Calculated properties

We ran r2SCAN meta-GGA on a neutral indium antisite on the copper site in AgCuIn<sub>4</sub> (I422) (24-atom simulation cell) and found that its mean outward shift of the defect site's first shell of neighbours is 0.135 Å and its largest shift of a host atom is 0.154 Å.

When a neutral vacant aluminum site (site 1 of 2) in Sc<sub>2</sub>InAl<sub>2</sub>N<sub>5</sub> (R3m) (40-atom simulation cell) is calculated with GGA-PBEsol, the mean outward shift of the defect site's first shell of neighbours is 0.113 Å and the largest shift of a host atom is 0.135 Å.